Simulation summary

## LaSSe (space group P2_1/c, no. 14)
r2SCAN results
electron mass (along c): 0.38 m_e
electron mass (along b): 0.39 m_e
electron mass (along a): 0.56 m_e

## CsS3V (space group P-1, no. 2)
r2SCAN+rVV10 results
electron mass (at 2° from a): 2.4 m_e
electron mass (at 19° from b): 15 m_e
electron mass (at 10° from the normal to the ab plane): 40 m_e

## BaInSb (space group P3m1, no. 156)
r2SCAN+rVV10 results
electron mass (in the ab plane): 0.27 m_e
electron mass (along c): 0.95 m_e

## C18H11N3O2 (space group P1, no. 1)
r2SCAN+rVV10 results
electron mass (at 25° from [1−10]): 1.2 m_e
electron mass (at 6° from [110]): 4.0 m_e

## F5FeRb2 (space group Pnma, no. 62)
r2SCAN+U results
electron mass (along b): 22 m_e

## AuInMg2S4 (space group I-42m, no. 121)
r2SCAN results
electron mass (in the ab plane): 0.21 m_e
electron mass (along c): 0.24 m_e

## AgBiCaSe3 (space group P2_1/m, no. 11)
r2SCAN+rVV10 results
electron mass (along b): 0.15 m_e
electron mass (at 3° from a): 0.38 m_e
electron mass (at 3° from the normal to the ab plane): 4.2 m_e

## Ba2FeN2 (space group C2/m, no. 12)
r2SCAN results
electron mass (at 23° from the normal to the ab plane): 0.44 m_e
electron mass (along b): 0.47 m_e
electron mass (at 2° from [10−1]): 1.6 m_e

## Ba3MgSn2 (space group Ibam)
r2SCAN results
electron mass (along a): 0.26 m_e
electron mass (along c): 0.27 m_e
electron mass (along b): 1.3 m_e

## MgNiO6Si2 (space group C2/c, no. 15)
r2SCAN+U results
electron mass (along b): 5.3 m_e
electron mass (at 15° from [10−1]): 33 m_e
electron mass (at 20° from [101]): 48 m_e

## ErK2NdTe4 (space group P2/m, no. 10)
r2SCAN+rVV10 results
electron mass (along b): 0.40 m_e
electron mass (at 4° from a): 0.48 m_e
electron mass (at 4° from the normal to the ab plane): 0.80 m_e

## BrCrLaO4 (space group C2/m, no. 12)
r2SCAN results
electron mass (at 4° from c): 5.0 m_e
electron mass (at 4° from the normal to the bc plane): 10 m_e
electron mass (along b): 19 m_e

## Np3Se5 (space group Pnma, no. 62)
r2SCAN results
electron mass (along b): 5.2 m_e
electron mass (along a): 42 m_e

## Br2Cs2F4Ru (space group Fmmm, no. 69)
r2SCAN+rVV10 results
electron mass (along a): 6.0 m_e
electron mass (along b): 21 m_e

## Sr3Ga2(SeO3)6 (space group R-3c)
r2SCAN results
electron mass (in the ab plane): 1.4 m_e
electron mass (along c): 4.9 m_e

## Bi14Mo5O36 (space group C2)
r2SCAN results
electron mass (along b): 6.2 m_e
electron mass (at 9° from the normal to the ab plane): 7.1 m_e
electron mass (at 9° from a): 12 m_e

## C12H10N4O2 (space group P2_1/c, no. 14)
r2SCAN+rVV10 results
electron mass (at 13° from a): 2.0 m_e
electron mass (along b): 2.3 m_e
electron mass (at 13° from the normal to the ab plane): 5.1 m_e

## MgSn3Br2Cl6 (space group C2/m)
r2SCAN+rVV10 results
electron mass (at 10° from [10−1]): 0.43 m_e
electron mass (along b): 0.82 m_e
electron mass (at 32° from [101]): 2.7 m_e

## ClCs2HfI5 (space group I4mm, no. 107)
r2SCAN+rVV10 results
electron mass (in the ab plane): 0.79 m_e

## NaCuCl3 (space group P-1)
r2SCAN+rVV10 results
electron mass (along [011]): 35 m_e

## LaTcO4Cl (space group C2/m)
r2SCAN results
electron mass (along a): 2.1 m_e
electron mass (along b): 3.3 m_e
electron mass (normal to the ab plane): 9.2 m_e

## Ba2NdNbO6 (space group C2/m)
r2SCAN results
electron mass (along b): 0.50 m_e
electron mass (at 3° from c): 0.54 m_e
electron mass (at 3° from the normal to the bc plane): 5.8 m_e

## Ba2ZnP2 (space group Cmc21)
r2SCAN+rVV10 results
electron mass (along c): 0.36 m_e
electron mass (along a): 0.46 m_e
electron mass (along b): 1.9 m_e

## NaPbAlF6 (space group P-31c)
r2SCAN results
electron mass (in the ab plane): 0.91 m_e
electron mass (along c): 0.70 m_e